[r2SCAN] Ta₃WO₆ (space group R3), Hf replacing Ta (site 3 of 3), 1 in 12 (remark: doubtful: the cells may differ in a second way, such as a distortion that only some of them made, so their differences needn't come from the stated change): substitutional energy = -2.67 eV
[r2SCAN+rVV10] CuSiO3 (space group Pmma), C substituting for O (2-fold site), 1 in 24 (remark: not the ground state): substitutional energy = 7.44 eV
[PBEsol] chalcopyrite CuAlTe₂, Re replacing Al, 1 in 8: substitutional energy = 3.93 eV
[SG4] β-As₂Te₃ (space group R-3m), S replacing As, 1 in 14 (remark: doubtful: it includes the strain energy of another functional's geometry): substitutional energy = 1.31 eV
[BLYP] SrTa₄O₁₁ (space group P6₃22), Mo replacing Ta (site 2 of 2), 1 in 8 (remark: doubtful: it includes the strain energy of another functional's geometry): substitutional energy = 3.88 eV
[HSE06] Ta₃Nb₁₃ (space group Amm2), W replacing Ta (next to 6 Nb and 2 Ta), 1 in 6: substitutional energy = -0.14 eV
[HSE06] TaTe4 (space group C2/c), Ir substituting for Ta, 1 in 6 (remark: doubtful: it includes the strain energy of another functional's geometry): substitutional energy = 2.36 eV
[HSE06] SiC2N4 (space group Pn-3m), Mo substituting for Si, 1 in 8: substitutional energy = 3.21 eV
[AM05] HfZr₂NbN₄ (space group P4/mmm), Bi replacing Zr, 1 in 8 (remark: doubtful: it includes the strain energy of another functional's geometry): substitutional energy = 7.89 eV
[HSE06] In₆AlP₆As (space group R3m), Zn replacing In (site 1 of 6), 1 in 18 (remark: doubtful): substitutional energy = 0.94 eV
[r2SCAN] InGaAs₂ (space group Pmm2), S replacing As (next to 3 Ga and 1 In), 1 in 12 (remark: doubtful): substitutional energy = 0.31 eV
[TM] Mg4ScSe5 (space group I4/mmm), Cd substituting for Mg (site 2 of 2), 1 in 20 (remark: doubtful: it includes the strain energy of another functional's geometry): substitutional energy = 1.59 eV